Computed values

Task: estimate the HSE06+D3(BJ) result for triclinic CH₇F₅N₆O₂S (space group P-1, #2) (P = 3 GPa).
Answer: computed bandgap 4.68 eV

Q: What does GW (G0W0 from PBEsol) give for monoclinic Hf₂PtS₂Se₄ (space group Cm, #8) (uniaxially strained by +1% along [001])?
A: The computed bandgap is 1.49 eV.